r2SCAN on HSE06 geometries predicts that interstitial Fe in diamond cubic Si [Fd-3m] (charge 0, spin 1, about Td symmetry, nucleus: Si with 4 Si at 2.36 Å, 6.09 Å from the atom with the most spin, mean of 24 alike) (remark: the isotropic part lacks core polarization) has an isotropic ²⁹Si hyperfine coupling a of 0.74 MHz and an axial ²⁹Si hyperfine coupling b (A∥ = a + 2b) of -0.21 MHz.